compound & symmetry & functional & result \\
\hline
Zr2O & P312 & DFT (r2SCAN) & absorptive part of the interband relative permittivity at 0.5 eV 33; absorptive part of the interband relative permittivity at 0.75 eV 28; absorptive part of the interband relative permittivity at 1 eV 29; absorptive part of the interband relative permittivity at 1.25 eV 31; absorptive part of the interband relative permittivity at 1.5 eV 23; absorptive part of the interband relative permittivity at 2 eV 22 \\
orthorhombic La₁₁Pt₄Ga₉ & Cmmm & DFT (r2SCAN) & ρλ product along the least favorable axis 84.4 ×10⁻¹⁶ Ω m² \\
tetragonal ordered Hf₀.₅Zr₀.₅Al & P4/mmm & DFT (r2SCAN) & ratio of absorption cross-section to particle volume for a small sphere suspended in water at wavelengths of 400 to 700 nm 16 μm²/μm³; ratio of absorption cross-section to particle volume for a small sphere suspended in water at wavelengths of 700 to 1350 nm 7.1 μm²/μm³ \\
monoclinic IrTe₂ & C2/m & DFT (r2SCAN) & mean Ir Bader volume 20.7 Å^3; mean Te Bader volume 26.1 Å^3 \\
orthorhombic Zr₃Pt₃In₂Al & Amm2 & DFT (r2SCAN) & unscreened free-carrier plasma energy ħω_p 3.01 eV; smallest principal Drude plasma energy ħω_p 0.83 eV; lowest volume plasmon energy Ep 14.76 eV; solar absorptance αs (opaque) 45 %; daylight transmission at 10 nm thickness 17 %; spectral extent of optical hyperbolicity 0.43 eV \\
monoclinic Ca₄PBr₅ & C2/m & r2SCAN+rVV10 & minimum calcium–phosphorus bond distance d_min 2.81 Å; minimum calcium–bromine bond distance d_min 2.87 Å \\
orthorhombic Ba₈Ag₂Au₃ & Cmmm & DFT (r2SCAN) & color coordinate L* 69; CIE 1976 a* coordinate 8; CIELAB b* 25; metric chroma C*ab 26 \\
tetragonal ordered Ba₀.₇₅Ca₀.₂₅S & P4/mmm & r2SCAN+rVV10 & electron band mass 0.48 mₑ \\
rhombohedral CoIrF₆ & R3̄ & r2SCAN+U & bulk-to-shear modulus ratio 1.48; longitudinal elastic wave velocity (vl) 3.44 km s⁻¹; transverse elastic wave velocity vt 2.05 km s⁻¹; vm 2.27 km s⁻¹; T_Debye 292 K; minimum lattice thermal conductivity κ_min 0.78 W/mK \\
rhombohedral Sr₃MgZn₈ & R3m & DFT (r2SCAN) & theoretical electronic band gap 0.00 eV \\
tetragonal FeCo₃ & I4/mmm & DFT (r2SCAN) & cell volume per atom 11.1 A^3/atom \\
orthorhombic RbCaCuF₆ & Imma & DFT (r2SCAN) & valence-band separation Ev1 − Ev2 within the VBM spin channel 0.50 eV \\